Calculated properties

1. lanthanum titanium oxide La5Ti3O12 in P21/c: r2SCAN+U volume 13.9 A^3/atom
2. zirconium dioxide in Cmcm: r2SCAN meta-GGA magnetic moment per atom 0.00 μB per atom
3. bismuth aluminum oxide BiAlO3 in Pnma: optB86b-vdW magnetic moment per atom 0.00 μB per atom
4. hafnium zirconium tin oxide HfZrSn2O6 in R3: r2SCAN+rVV10 magnetic moment per atom 0.00 μB per atom